Computed values

Formula, Space group, Case, Functional, Remark, Result, experiment
InTe (indium monotelluride), "P63/mmc, hexagonal", -, PET-OMat-S+D3(BJ) (machine-learned potential), -, ΔH_f -0.29 eV per atom, InTe (I4/mcm): formation enthalpy = -17.2 kcal/mol (298 K)
C (carbon), -, "substitutional B impurity in a sheet, 12.5% B substitution", PBE, doubtful, net spin magnetic moment per cell 0.114 μ_B; highest spin moment of any atom 0.012 μ_B, -
Hf3MoC4, "R-3m, rhombohedral", "neutral Mo on the Hf site (site 1 of 2), cell size N_atoms = 32", PBEsol, -, density of states within about 0.4 eV of the Fermi energy 0.273 states/eV per atom, -
IrNiSi2, Pmn21, "(100) surface, 3.5 Å film", PBE, -, electron work function 4.55 eV, -
Nb3S4, P63/m, -, PBE, -, cell parameter a 9.638 Å; unit-cell parameter c 3.391 Å, "a = 9.581, c = 3.375 Å (hexagonal)"
BaHCl, -, "(100) film, about 9 Å thick, with Pb for the outermost Ba", RPBE, -, ionization potential 5.04 eV, -
Cd3MgZn2Te6, P31m, -, PBEsol, -, ΔH_f -0.45 eV per atom, -
MgZn3O4, P3m1, "neutral Mg vacancy (site 2 of 2), 48-atom cell", PBEsol, -, mean outward relaxation of the nearest neighbours around the defect 0.287 Å; maximum host-atom displacement Δr_max 0.577 Å, -
HfNiSi, F-43m, "(110) surface, 8.1 Å film", PW91, doubtful: it includes the strain energy of another functional's geometry, surface energy per unit area 2.45 J m⁻², -
LiCuO, I4/mmm, -, PBEsol, -, calculated E_gap 1.28 eV, -
ZrSi2, Cmcm, "(001) surface, 3.7 Å film", PET-OMat-S (machine-learned potential), -, surface energy per unit area 1.52 J m⁻², -
AsI3 (arsenic triiodide), "P-31m, trigonal", -, HSE06+D3(BJ), -, calculated E_gap 2.47 eV, "AsI3 (R-3): band gap = 2.54 eV (single crystal, linear extrapolation to 0 K)"
W2MoS4Se2, -, "neutral Se on the W site (next to 4 S and 2 Se) in a sheet, cell size N_atoms = 27", PBEsol, doubtful, ionization potential 5.25 eV, -
Li2ZnSi3, P3m1, "(11-20) surface, 8.1 Å film", rSCAN, -, density of states within about 0.2 eV of the Fermi energy 0.240 states/eV per atom, -
CaNiPI, R3m, -, PBE+D3(BJ), -, net magnetization 0.14 μ_B/atom, -
MoSeTe, "P63mc, hexagonal", -, LDA, -, ΔH_f -0.42 eV per atom, -